CH$_3$C(CH)CH* dissociating to CH$_3$C(C)CH* + H* on Al/Cu-terminated θ-CuAl$_2$(101) by harmonic transition-state theory on RPBE//rev-vdW-DF2 => log10 of the backward rate constant in site⁻¹ s⁻¹ at 300 °C and unit coverages 4.2
the reaction RhCl(CO)2* + Si* → Rh(CO)2* + SiCl* on Rh(211) precovered with 3.7 Si per nm², 1.07 nm² cell by rev-vdW-DF2 => r(Rh···Cl) of the scissile bond in the transition structure 3.51 Å, transition-state Cl–Si distance for the bond being formed 2.65 Å, magnitude of the TS imaginary frequency with the slab atoms held fixed 58 1/cm, Q$_{ads}$^TS (Bader, net) -0.48 e, zero-point energy correction to the forward activation energy -0.02 eV
Si$_{22}$C$_{22}$O$_{33}$H$_{66}$ supercell representing low-k OSG (SiCOH) with one terminal methyl per Si, reaction Si-CH3 + HBr → Si-Br + CH4 of one molecule with one Si-CH3 bond, one bond chosen for a low TS, 1.85 Å long, coordination 2 O + 2 C at the attacked Si and 3 H + 1 Si at the leaving C, angles to the bond at that C 111°, 111°, 113° by PBE0-D3(BJ) on r2SCAN+rVV10 geometries (remark: barely checked against measurements; the glass is a bond-switching model; probably about 0.2 eV too low, to judge by coupled cluster on molecules) => transition state energy E$_{TS}$ (referenced to the free gas and pristine glass) 1.04 eV, E$_a$ (from the molecule's lowest state next to the bond) 1.38 eV
otherwise H-terminated diamond (111) surface, reaction SiH2(g) → SiH2* (addition to dangling bonds; the Si atom bridges the two sites) at two neighbouring top atoms (bare C and bare C), 0.88 nm² simulation cell by ωB97M-V//r2SCAN+rVV10 (remark: r2SCAN+rVV10 missed its lab check on barriers; a lower path may exist; a spin crossing wasn't calculated) => surface reaction barrier from the adsorbed reactant, E$_{act}$ 0.11 eV, reverse activation barrier E$_a$(rev) 1.84 eV
monolayer MoS2, after adsorbing 2.9 H per nm², 1.40 nm² cell by r2SCAN+rVV10 (remark: a rebuilt layer, which a real surface needn't reach) => vacuum level shift relative to the unmodified surface, referenced to the electrostatic potential deep in the slab -0.43 eV
(101) surface of α-cristobalite SiO$_2$ with 4.9 Q³ silanols/nm², band of the Si-O stretch of OH bonded to Si (one mode per cell) at the reacting site after the step Zr-O-H* + Hf(NMe2)4 → Zr-O-Hf(NMe2)3* + HNMe2 (earlier: ZrCl4 binds at O-H and loses Cl as HCl, then H2O replaces the grafted group's Cl with OH, releasing HCl (three times)), slab model with a cell area of 1.6 nm² by r2SCAN+rVV10 (remark: not checked against measurements; the product may have lower forms) => IR intensity per cell from the dynamic dipole normal to the surface 12 km/mol
breakup of surface-bound Mo(C$_6$H$_6$)$_2$ into adsorbed Mo(C$_6$H$_6$) and C$_6$H$_6$ fragments on the (110) face of molybdenum already carrying 9.1 NH per square nanometer, periodic surface cell of 1.75 square nanometres by r2SCAN+rVV10//rev-vdW-DF2 (remark: the same calculation in rev-vdW-DF2 missed its lab check on clean surfaces' barriers; the layer rearranges into a higher form than its reference, and a lower one may exist; the layer has a lower arrangement that the search missed; the barrier may be too high, as the path starts above the reactants' lowest state; the saddle has no imaginary mode on a rigid slab; DFT didn't follow the whole path) => transition-state energy relative to the adsorbed reactant 1.22 eV
rhombohedral LaAlO$_3$ [R$\bar{3}$c], complex of Ca on the La site and a H interstitial defect ($\mathrm{Ca_{La}}$–$\mathrm{H_{i}}$), lowest-energy structure taken separately for each charge by HSE06 (remark: rough, as the host's stress is far from linear; the pair may not be bound; not checked against measurements) => lowest eigenvalue of the elastic dipole tensor in charge state -2, with the Fermi level at the VBM (positive for lattice expansion) -4.8 eV, elastic dipole tensor, middle principal component, q = -2, E$_F$ at VBM, positive if the defect expands the lattice 10.8 eV, largest principal elastic dipole component, q = -2, Fermi level referenced to and set at the VBM (positive sign for lattice dilation) 13.4 eV
amorphous In-Zn-O with In:Zn = 1:3, In atom (neighbours O at 2.07, 2.08, 2.17, 2.23 and 2.24 Å; nearest metal Zn at 3.08 Å; 3.94 Å from the defect) at an O vacancy (charge +2; the missing O was bonded to 3 In and 1 Zn; nearest metals In at 2.0 Å, Zn at 2.3 Å, In at 2.4 Å, In at 2.7 Å and In at 3.5 Å) by LAK on r2SCAN geometries (remark: such values missed their lab check, which had only other elements; a learned potential made the glass; includes a lasting rearrangement of the glass; the sign means little, as η is near 1) => indium-115 quadrupolar coupling C_Q 304 MHz, EFG asymmetry parameter η 0.94
rutile (TiO$_2$), Mg on the Ti site ($\mathrm{Mg_{Ti}}$), net spin moment: 1 μB for charge -1, 0 μB for charge -2 by HSE06 (remark: one charge is never the lowest (negative U); depends on the cell's size; from an extrapolated curve; such barriers missed their lab check, and real ones can be far lower) => Marcus electron-capture barrier, q = -1 0.51 eV
gas-phase ligand exchange Pt(acac)2 + AlI3 → Pt(acac)I + Al(acac)I2, acac: acetylacetonate by ωB97X-D3(BJ) => Pt–O interatomic distance for the bond that reacts in the first reactant 1.99 Å, MBO of the reacting Pt–O bond in reactant 1 1.21, net charge on the Pt atom in reactant 1 by Hirshfeld partitioning 0.34 e, Al–I interatomic distance for the bond undergoing reaction in the second reactant 2.43 Å, Al–I Mayer bond order in the second reactant (reacting bond) 1.29, charge on the aluminum centre in the second reactant by Hirshfeld partitioning 0.35 e
HfSiO4 [I41/amd], Si on Hf's site next to a vacancy of Hf, charge 0, spin 1, about C1 symmetry, nucleus: Si with 4 O at 1.60 to 1.70 Å, 4.42 Å from the atom with the most spin by HSE06 (remark: the isotropic part lacks core polarization) => isotropic hyperfine interaction with the ²⁹Si nucleus 16.2 MHz, anisotropic HF interaction constant b for ²⁹Si (defined by A∥ = a + 2b) -0.55 MHz
calcium- and titanium-codoped wurtzite AlN, with 16.7% and 16.7% of cation sites occupied, respectively, +1% biaxially strained (0001) film, disorder represented by a single Al$_{32}$Ca$_8$Ti$_8$N$_{48}$ SQS, concerted polarization flip through the flat-layered hexagonal structure by PBEsol (remark: the same calculation in r2SCAN+rVV10 missed its lab check; real films switch at far lower fields) => E$_c$ (intrinsic, max. path slope, forward) 23.2 MV/cm, backward intrinsic coercive field (maximum-slope estimate from the switching path) 21.7 MV/cm
Pt adatom on Ni(100) by r2SCAN+rVV10 (remark: this method missed its lab check on barriers) => lowest hopping diffusion barrier 1.071 eV, barrier for replacement of a surface-layer atom by the adatom (exchange process) 1.168 eV
oxygen vacancy (V_O) close to the interface between amorphous HfO$_2$ and amorphous InGaZn$_4$O$_7$, 0.6 Å from interface 1 on the amorphous InGaZn$_4$O$_7$ side by HISS (remark: one site in one model; one charge is only metastable; the glass itself may hold the carrier; the defect moves or rebonds away from this site; a lower state of another sort isn't counted; a lower structure may be missing; the same calculation in HSE06 missed its lab check) => E(+2/0) − E$_V$, with E$_V$ of amorphous InGaZn$_4$O$_7$ 3.87 eV
6-atom manganese cluster on the (111) surface of silver, no reaction with the surface by r2SCAN+rVV10 (remark: this method missed its lab check) => energy of the non-flat (heaped or upright) geometry referenced to the flat-lying geometry 0.16 eV
GaAs (F-43m) with Hf replacing 1.56% of the Ga atoms (3.4×10²⁰ cm⁻³), periodically repeated neutral dopants, lattice constants fixed at the undoped r2SCAN values by r2SCAN (remark: not checked against measurements; dopant states pin the Fermi level, so the carrier count is an estimate) => spin-orbit correction to the Fermi energy measured from the conduction band minimum of the undoped host with rigid bands at the same electron density 0.003 eV
crystalline InAlP$_2$ (P-4m2) with 6.8×10²⁰ cm⁻³ of C impurities at 6.25% In-site occupancy, ordered alloy, periodic array of neutral dopants, at the undoped r2SCAN lattice, site symmetry m by r2SCAN (remark: not checked against measurements; another form is close in energy, and other methods may prefer it) => mean lattice strain Δa/a on cell relaxation -0.647 %, Δc/c upon cell relaxation -0.785 %, linear strain transverse to c on releasing the cell constraint -0.578 %, Δa/a per unit doping concentration -9.51 Å³, calculated band gap change due to dopant-induced lattice strain alone -0.027 eV
MoP (molybdenum phosphide) [P$\bar{6}$m2], vacancy-mediated migration of Cd, replacing phosphorus, with a phosphorus-site vacancy as its partner by optB86b-vdW on r2SCAN geometries (remark: not checked against measurements; activation energies built on it missed their lab check) => in-plane migration barrier, (001) plane 1.81 eV, upper bound on the migration barrier for three-dimensional diffusion 4.39 eV, highest transition-state energy among the impurity hops, referenced to the ground-state impurity–vacancy complex 1.71 eV
beta-Ga$_2$O$_3$, complex of Li on the Ga site and N on the O site ($\mathrm{Li_{Ga}}$–$\mathrm{N_{O}}$), charge 0, spin 1/2, on the O site with 3 Ga at a mean 1.91 Å and the Ga site with 6 O at a mean 2.00 Å, about C1 symmetry, nucleus: Ga with 5 O at 1.94 to 2.03 Å and 1 N at 2.11 Å, 2.11 Å from the atom with the most spin by PBEsol on HSE06 geometries => ⁶⁹Ga quadrupolar coupling constant C$_Q$ 12.6 MHz, net spin within the atom's Voronoi cell -0.001 electrons
sapphire (Al$_2$O$_3$), Re on the Al site ($\mathrm{Re_{Al}}$), net spin moment: 1 μB for charge -3, 0 μB for charge -4 by DD-r2SCAN (remark: one charge is never the lowest (negative U); an unsure charge correction) => (3-/4-) level relative to the valence band maximum 8.25 eV, (3-/4-) level's depth below the conduction band minimum 1.90 eV
clean β-Si$_3$N$_4$(0001) surface, C atom (in C2H5; bonded to 2 H and C, and to Si of the surface; one of 3 alike) of reacted AlEt3 (split into Al (on N) and 3 × C2H5 (on Si)), surface coverage 0.67 nm⁻² by PBEsol ΔSCF on r2SCAN+rVV10 geometries (remark: not checked against measurements; the surface is metastable, as it has a lower form; other products may be lower) => C 1s CLS (ref. C bonded to 2 H, C and Al in AlEt3 gas) 0.30 eV
LaF$_3$(0001) surface, ligand transfer F* + SiCl3(CH3) → Cl* + SiFCl2(CH3), which hands Cl to a top La atom (originally bonded to 9 F), in-plane supercell area: 1.33 nm2 by transition-state theory on rev-vdW-DF2//r2SCAN+rVV10 (remark: r2SCAN+rVV10 missed its lab check on barriers; other bonds change too) => lg(r/s⁻¹) per free surface site at 150 °C, starting from the gas at a pressure of 1 Torr 1.9, lg(r/s⁻¹) per free surface site at 250 °C, starting from the gas at a pressure of 1 Torr 1.6, lg(r/s⁻¹) per free surface site at 350 °C, starting from the gas at a pressure of 1 Torr 1.5
Cu2O [Pn-3m], Cl on O's site next to N on O's site, in its lowest form at each charge by HSE06 (remark: not checked against measurements) => ΔE$_f$ (q = 0) at a hydrostatic volume change ΔV/V$_0$ = -1.5% 156 meV, ΔE$_f$ (q = 0) at a hydrostatic volume change ΔV/V$_0$ = +1.5% -172 meV, ΔE$_f$ at -2% biaxial strain in the (001) plane, lowest-energy defect orientation, q = 0 44 meV, ΔE$_f$ at +2% biaxial strain in the (001) plane, lowest-energy defect orientation, q = 0 -124 meV, formation energy at -1% strain under [110] uniaxial stress relative to the unstrained crystal, charge state 0, energetically most favourable orientation 1 meV, formation energy at +1% strain under [110] uniaxial stress relative to the unstrained crystal, charge state 0, energetically most favourable orientation -29 meV
atomic O adsorbed on Ru(0001) precovered with 1.3 cod per nm², 1.59 nm² cell, cod: 1,5-cyclooctadiene by optB88-vdW//rev-vdW-DF2 (remark: the same calculation in rev-vdW-DF2 missed its lab check on clean surfaces) => ΔE$_f$ [H$_2$O(g)/H$_2$(g) reference] -0.72 eV
a free-standing (001) film of 6 cation layers cut from monoclinic (P21/c) Hf0.5Zr0.5O2, Hf and Zr in alternate planes, 2×1 cell, bare, doped with 1 La for Hf and 1 interstitial H per 53 Å² cell, dopants in the middle layers by PBEsol on r2SCAN+rVV10 geometries (remark: not checked against measurements; its sign can depend on which middle layer the dopants took) => change in vacuum level difference upon doping (initially higher-E$_{vac}$ face minus initially lower-E$_{vac}$ face) -0.22 eV
TiAlN$_2$ (titanium aluminum nitride) [I4$_1$/amd], vacancy-mediated migration of Be, ordered compound, not a random alloy, X_N–V_N pair (X = migrating atom) by optB86b-vdW on r2SCAN geometries (remark: the same calculation in r2SCAN missed its lab check) => diffusion activation energy at constant vacancy concentration 1.64 eV
sulfur-vacancy–hydrogen complex near the interface of amorphous-HfO$_2$-capped monolayer WS$_2$, 1.5 Å from interface 1, on the WS$_2$ monolayer side by HSE06+D3(BJ) (remark: one site in one model; one charge is only metastable; the passivant doesn't stay bonded at the defect; its depth differs with its charge; this method missed its lab check) => trap level E$_t$(-1/-2) measured from E$_V$ of the WS$_2$ monolayer 2.26 eV
gas-phase dissociation Cu(acac)(C2Me2) → Cu(C2Me2) + acac, C2Me2: 2-butyne, acac: acetylacetonato by r2SCAN-D4//ωB97X-D3(BJ) (remark: not checked against measurements) => bond strength (BDE, 0 K) 4.78 eV
gaseous Ru(Me-amd)2(CO), name: carbonylbis(N,N'-dimethylacetamidinato)ruthenium by G0W0@ωB97X-D3(BJ)//ωB97X-D3(BJ) (remark: not checked against measurements) => binding energy of the occupied level numbered 13 from the HOMO, degenerate sets counted once 13.8 eV, binding energy of the occupied level numbered 14 from the HOMO, degenerate sets counted once 14.3 eV, binding energy of the occupied level numbered 15 from the HOMO, degenerate sets counted once 14.3 eV, binding energy of the occupied level numbered 16 from the HOMO, degenerate sets counted once 14.4 eV, binding energy of the occupied level numbered 17 from the HOMO, degenerate sets counted once 14.4 eV, binding energy of the occupied level numbered 18 from the HOMO, degenerate sets counted once 15.3 eV
clean (001)-oriented monoclinic HfO$_2$ surface, intact adsorbed HCOOH, surface coverage 0.95 nm⁻² by r2SCAN on r2SCAN+rVV10 geometries (remark: the surface is metastable, as it has a lower form; at best metastable, as a reacted form is lower; a bond of the surface opens) => adsorption-induced vacuum level shift ΔE$_{vac}$ (relative to the surface without adsorbate) -0.10 eV
(CH$_3$)$_3$CNH$_2$_ads on platinum (111) by rev-vdW-DF2 => shortest N–Pt bond length between adsorbate and surface 2.14 Å, length of the longest C-C bond within the adsorbed species 1.54 Å, r(C–N) within the adsorbate 1.51 Å